DFT results

- hexagonal La₂O₃, complex formed by a germanium dopant on a lanthanum site and a fluorine dopant on an oxygen site, -1 charge state, spin-1/2, at the O site with 4 La neighbors at an average distance of 2.39 Å, near-C1 symmetry: r2SCAN on HSE06 geometries (remark: this charge is never the stable one) net spin on all the F atoms 0.01 electrons, net spin on all the Ge atoms 0.48 electrons, net spin on all the La atoms 0.17 electrons, net spin on all the O atoms 0.35 electrons